Calculated properties

## V_O near the GeO2/Ge(001) interface, 0.6 Å into the amorphous GeO2 from interface 1, total charge 0, reaction: among the atoms of Ge-Ge + NH3, a step that breaks N-H and forms Ge-H
r2SCAN+rVV10 results
remark: one path at one site in one model; an end point may not be fully relaxed; not checked against measurements
FS energy referenced to the separated reactants, neutral site and gas-phase NH3: -0.82 eV